Computed values

When a Mo-on-Zr substitution (MoZr) in In₃Zn₃Zr₂ [Pmmm, #47] (1-in-8 replacement) is calculated with DFT-LDA (remark: doubtful: it includes the strain energy of another functional's geometry), the ΔE_sub is 2.2 eV.
When a Fe substitutional (FeRu) in hexagonal close-packed ruthenium (1-in-36 replacement) is calculated with BLYP (remark: doubtful: it includes the strain energy of another functional's geometry), the ΔE_sub is 0.2 eV.
We ran DFT (PBEsol) on Rh substituting for Co in Mn2CoAl [P4mm] (1 in 8) (remark: doubtful) and found that its ΔE_sub is -0.3 eV.
We ran DFT (PBEsol) on a Sr-on-Gd substitution (SrGd) in gadolinium titanate (Gd₂Ti₂O₇) [Fd-3m, #227] (1-in-8 replacement) and found that its ΔE_sub is 3.5 eV.
When a Nb-on-Sn substitution (NbSn) in rock-salt tin selenide (1-in-16 replacement) is calculated with MS1 (remark: doubtful: it includes the strain energy of another functional's geometry), the ΔE_sub is 0.9 eV.
We ran HSE06 hybrid DFT on a Co-on-Cu substitution (CoCu) in Al₃Cu₂La [P6/mmm, #191] (1-in-18 replacement) (remark: doubtful: it includes the strain energy of another functional's geometry) and found that its ΔE_sub is 0.6 eV.
When a Ge-on-Sn substitution (GeSn) in Sn₂Rh [I4/mcm, #140] (1-in-16 replacement) is calculated with DFT (PBEsol), the ΔE_sub is 0.3 eV.
We ran DFT (PBEsol) on a S-on-C substitution (SC) (site 3 of 3) in Al₂TaTi₄C₃ [R3m, #160] (1-in-12 replacement) and found that its ΔE_sub is -0.4 eV.
When an Au-on-Hf substitution (AuHf) in NaCl-type hafnium carbide (1-in-16 replacement) is calculated with optB88-vdW (remark: doubtful: it includes the strain energy of another functional's geometry), the ΔE_sub is 7.1 eV.
We ran HSE06 hybrid DFT on Pb substituting for In (8-fold site) in InAlAs2 [Amm2] (1 in 12) and found that its ΔE_sub is 0.1 eV.
When a Cd-on-Ga substitution (CdGa) in GaMg₂Ba₂ [P-1, #2] (1-in-6 replacement) is calculated with PET-MAD-S 1.6 (machine-learned potential), the ΔE_sub is 0.3 eV.
We ran rVV10 on a S-on-Se substitution (SSe) (next to 1 Bi and 5 Sb) in Bi₂Sb₄Se₃Te₆ [P1, #1] (1-in-6 replacement) and found that its ΔE_sub is -0.1 eV.
We ran r2SCAN meta-GGA on Si substituting for Sb in ZrPd2Sb [P63/mmc] (1 in 8) and found that its ΔE_sub is -0.2 eV.
When an As-on-Nb substitution (AsNb) in M-yttrium niobate (1-in-4 replacement) is calculated with MACE-MPA-0 (machine-learned potential), the ΔE_sub is 4.6 eV.
When a Bi-on-Te substitution (BiTe) (next to 4 Cd) in ordered Cd₀.₆Hg₀.₄Se₀.₄Te₀.₆ [Cm, #8] (1-in-9 replacement) is calculated with optB88-vdW, the ΔE_sub is 1.9 eV.
When a Bi-on-Sn substitution (BiSn) (4-fold site) in Sn₃GaRh₄Ca₂ [C222, #21] (1-in-9 replacement) is calculated with PET-OMAD-S (machine-learned potential), the ΔE_sub is 0.7 eV.
We ran vdW-DF-cx on an Y-on-Ti substitution (YTi) (site 3 of 3) in Ti₆Ba₂O₁₃ [C2/m, #12] (1-in-12 replacement) (remark: doubtful: it includes the strain energy of another functional's geometry) and found that its ΔE_sub is -0.6 eV.
When B substituting for Ge in LiNbO3-type ZnGeO3 [R3c] (1 in 8) is calculated with DFT (PBEsol), the ΔE_sub is 0.9 eV.
We ran MACE-MPA-0 (machine-learned potential) on As substituting for O (next to 1 Sn) in Ruddlesden-Popper Ba2SnO4 [I4/mmm] (1 in 20) and found that its ΔE_sub is 5.2 eV.
When a S-on-O substitution (SO) in ZrCaTeO₆ [P312, #149] (1-in-18 replacement) is calculated with r2SCAN+D3(BJ)-ATM, the ΔE_sub is 2.9 eV.
When Ge substituting for Al (site 1 of 2) in AlH3 [Cmcm] (1 in 18) is calculated with WC (remark: doubtful: it includes the strain energy of another functional's geometry), the ΔE_sub is 2.4 eV.
We ran PET-OMAD-S (machine-learned potential) on Au substituting for Zn (site 2 of 2) in CdHg3Zn2S6 [P3m1] (1 in 6) and found that its ΔE_sub is 2.2 eV.
We ran r2SCAN+rVV10 on an Al-on-Si substitution (AlSi) (next to 3 Co and 6 Zr) in CoZrSi [P2₁/m, #11] (1-in-12 replacement) (remark: doubtful: it includes the strain energy of another functional's geometry) and found that its ΔE_sub is 1.5 eV.
When Mg substituting for In in InGaZnO4 [R3m] (1 in 4) is calculated with r2SCAN meta-GGA, the ΔE_sub is 0.0 eV.